{"compound": "amorphous InGaZnO4", "system": "O atom (bonded to 1 Ga and 2 Zn; to 1 Ga and 3 Zn without the defect; 3.87 Å from the defect) at an O vacancy (charge 0; the missing O was bonded to 1 In, 1 Ga and 2 Zn; nearest metals Ga at 1.7 Å, Zn at 1.8 Å, Zn at 2.3 Å, In at 2.4 Å and Zn at 3.2 Å)", "method": "LAK on r²SCAN geometries", "remark": "such values missed their lab check; a learned potential made the glass", "electric quadrupole coupling constant C_Q of the O-17 nucleus [MHz]": 5.10}